DFT results

MgRu5 (C2/m) was studied in r2SCAN, where its ρ<sub>calc</sub> equals 10.00 g/cc, its energy above the convex hull of competing phases equals 76 meV atom⁻¹, its cohesive energy equals 5.49 eV atom⁻¹ and its total DOS at the Fermi energy equals 0.74 per eV per atom. monoclinic VCrSiO<sub>4</sub>F (C2/c) was studied in r2SCAN, where its mean atomic volume equals 11.6 Å^3/atom. monoclinic ordered In<sub>0.25</sub>Ga<sub>0.75</sub>N (Cm) (light: 520, lifetime: 1, gap: HSE06, bands: semilocal, shift: -0.2) was studied in a photovoltaic cell's simulation (drift-diffusion from r2SCAN and HSE06, with an input set by hand) (remark: with an input set by hand), where its laser power converter efficiency at a wavelength of 520 nm equals 59.8 %, its Voc (520 nm laser) equals 1.65 V, its zero-bias spectral responsivity (SR) at a laser wavelength of 520 nm equals 411 mA/W and its fill factor under 520 nm laser illumination equals 88 %. Within r2SCAN+U, monoclinic TiRhCuAgO<sub>4</sub> (P2<sub>1</sub>/c) is found to have a magnetic moment per atom of 0.00 μB/atom.